DFT results

Within r2SCAN+rVV10, C4H10N4O6 [P21/c] is found to have an energy separation ΔE to the next valence band of 0.00 eV.
Within r2SCAN+rVV10, C16H19ClFN [P-1] is found to have an energy separation ΔE to the next valence band of 0.00 eV.
C15H10N2O2S [Cc] was studied in r2SCAN+rVV10, where its energy separation ΔE to the next valence band equals 0.00 eV.
MgBaSe2 [Pnma] was studied in r2SCAN+rVV10, where its energy separation ΔE to the next valence band equals 0.00 eV.
Within r2SCAN+rVV10, CdKBr2F [P21/m] is found to have an energy separation ΔE to the next valence band of 0.12 eV.
Os4ThP12 [Im-3] was studied in r2SCAN, where its energy separation ΔE to the next valence band equals 0.51 eV.
Al2GeO4 [Ama2] was studied in r2SCAN, where its energy separation ΔE to the next valence band equals 0.16 eV.
Within r2SCAN, YKP2S6 [P-1] is found to have an energy separation ΔE to the next valence band of 0.13 eV.
Within r2SCAN, LaHTe [P-6m2] is found to have an energy separation ΔE to the next valence band of 0.06 eV.
Within r2SCAN+rVV10, P2O3F4 [Pcca] is found to have an energy separation ΔE to the next valence band of 0.00 eV.
stannite Cu2ZnSiTe4 [I-42m] was studied in r2SCAN+rVV10, where its energy separation ΔE to the next valence band equals 0.00 eV.
C3H3O3F4 [C2/c] was studied in r2SCAN+rVV10, where its energy separation ΔE to the next valence band equals 0.00 eV.
PtLiRbBr6 [P312] was studied in r2SCAN+rVV10, where its energy separation ΔE to the next valence band equals 0.04 eV.
Within r2SCAN, LiH2C5O4 [P-1] is found to have an energy separation ΔE to the next valence band of 0.17 eV.
TiRb2Cl5F [I4mm] was studied in r2SCAN+rVV10, where its energy separation ΔE to the next valence band equals 0.00 eV.
SnRb2I3Br [Immm] was studied in r2SCAN+rVV10, where its energy separation ΔE to the next valence band equals 1.75 eV.
K2CsBP2 [C2/c] was studied in r2SCAN+rVV10, where its energy separation ΔE to the next valence band equals 0.11 eV.
Within r2SCAN, AgScCr2O8·2H2O [P-1] is found to have an energy separation ΔE to the next valence band of 0.80 eV.
Cr2PbRb2O8 [R-3m] was studied in r2SCAN, where its energy separation ΔE to the next valence band equals 0.34 eV.
Within r2SCAN+rVV10, (NH4)2PdCl6 [P21/c] is found to have an energy separation ΔE to the next valence band of 0.00 eV.
Within r2SCAN, Ti2Ca5N6 [P-1] is found to have an energy separation ΔE to the next valence band of 0.04 eV.
C21H16O [P-1] was studied in r2SCAN+rVV10, where its energy separation ΔE to the next valence band equals 0.01 eV.
zinc iodate (Zn(IO3)2) [P21] was studied in r2SCAN, where its energy separation ΔE to the next valence band equals 0.02 eV.
K3Ho2YSe6 [C2/m] was studied in r2SCAN+rVV10, where its energy separation ΔE to the next valence band equals 0.00 eV.
Cs2HgCdCl6 [Fm-3m] was studied in r2SCAN+rVV10, where its energy separation ΔE to the next valence band equals 0.00 eV.
Ag2C2O5 [P1] was studied in r2SCAN, where its energy separation ΔE to the next valence band equals 0.45 eV.
Within r2SCAN, SrCa3Ti4O12 [Pm] is found to have an energy separation ΔE to the next valence band of 0.02 eV.
Within r2SCAN+rVV10, niobium oxytrifluoride (NbOF3) [P-421m] is found to have an energy separation ΔE to the next valence band of 0.00 eV.
U3NiNa4N8 [C2/m] was studied in r2SCAN, where its energy separation ΔE to the next valence band equals 0.15 eV.
Within r2SCAN+rVV10, Sr3P2 [Ia-3] is found to have an energy separation ΔE to the next valence band of 0.00 eV.
Zn2K3CsH8 [P-3m1] was studied in r2SCAN, where its energy separation ΔE to the next valence band equals 0.11 eV.
Within r2SCAN, Ba2CeBe2P4 [C2/m] is found to have an energy separation ΔE to the next valence band of 0.26 eV.